Formula  Space group  System  Functional  Surface energy [J/m2]
orthorhombic B2CsO6Ta  Pmn2_1  (010) face, O termination above Cs and Ta  r2SCAN  0.5
monoclinic MgO6Sr2Te  C2/m  (31-1) face, O termination above O  r2SCAN  1.4
tetragonal ordered MgTe0.2Se0.8  I-4m2  (1110) face, Mg5TeSe4 termination above Mg5TeSe4  r2SCAN+rVV10  0.6
rhombohedral ordered Mg0.5Hg0.5O  R-3m  (11-20) face, MgHgO2 termination above MgHgO2  r2SCAN  0.7
BaMnSb2  I4/mmm  (001) surface, ending in half a plane of Sb over Ba  r2SCAN+rVV10  0.9
monoclinic Ba2Se4V  P2_1/m  (001) face, Ba termination above Se  r2SCAN+rVV10  0.5
tetragonal yttrium dicarbide  -  (110) face, YC2 termination above YC2  r2SCAN  0.8
S-Al2CuMg  -  (010) face, Mg termination above 2 Al  r2SCAN  1.1
Mg5AgIn4  P4/mmm  (001) surface, ending in half a plane of Mg over In, Mg, In, Mg and Ag  r2SCAN  0.8
B2 TlTm  -  (110) face, TlTm termination above TlTm  r2SCAN  0.8
B19 Mg0.5Cd0.5  -  (100) face, MgCd termination above MgCd  r2SCAN  0.6
hexagonal AsAuCa  P6_3/mmc  (10-11) face, a half layer of Ca termination above Au  r2SCAN  0.7
Magnéli phase tetravanadium heptoxide  -  (001) face, O termination above VO  r2SCAN  1.1
NaCl-type rhodium monohydride  -  (110) face, RhH termination above RhH  r2SCAN  1.7
tetragonal Ga3Nd5  I4/mcm  (101) face, a half layer of Nd termination above Nd and Ga  r2SCAN  1.0
B1 rubidium fluoride  -  (100) face, RbF termination above RbF  r2SCAN  0.2